Simulation summary

Crystal; Space group; Case; Method; Remark; Result
cubic Be₅Pd; F4̄3m, no. 216; (110) surface plane, top layer half a layer of Be, then PdBe₃; r2SCAN; -; electron work function 4.49 eV
hexagonal CuLa₃Se₇Si; P6₃, no. 173; Cu_Si; r2SCAN+rVV10 with HSE06 band edges; further charges may be stable; "zero-phonon line for electron capture in charge state -2 0.88 eV; E_rel (e⁻ capture at q = -2) 0.26 eV; average vibrational quantum for electron capture by a centre of charge -2 18 meV; lower-bound estimate of the Huang–Rhys parameter S for electron trapping in charge state -2 14.5; classical barrier height Eb for radiationless electron capture at defect charge -2 0.36 eV; PL peak position for radiative electron capture by the -2 charge state 0.61 eV"
monoclinic ordered Hf₀.₅Zr₀.₅O₂; Pc, no. 7; v_O–Si_Hf center, chemically ordered alloy; PBE0; -; "(+2/0) charge transition level above the VBM 4.52 eV; (0/-1) charge transition level above the VBM 5.15 eV; (-1/-2) charge transition level above the VBM 5.20 eV"
scheelite strontium tungstate; I4₁/a, no. 88; Oᵢ, optimal growth conditions for forming the defect; r2SCAN with HSE06 band edges; -; formation energy ΔEf with the Fermi level at the center of the bandgap 2.44 eV